First-principles data

Task: estimate the r²SCAN on HSE06 geometries result for P_O in monoclinic hafnia [P2₁/c] (charge 0, spin 1/2, on the O site with 3 Hf at a mean 2.08 Å, about C1 symmetry, nucleus: O with 3 Hf at 2.06 to 2.15 Å, 3.12 Å from the atom with the most spin) (remark: this charge is never the stable one; in a test radical the isotropic part was over 25% off the all-electron value).
Answer: Fermi contact hyperfine coupling a_iso of ¹⁷O -10.4 MHz and anisotropic part b of the ¹⁷O hyperfine interaction (A∥ = a_iso + 2b) -3.36 MHz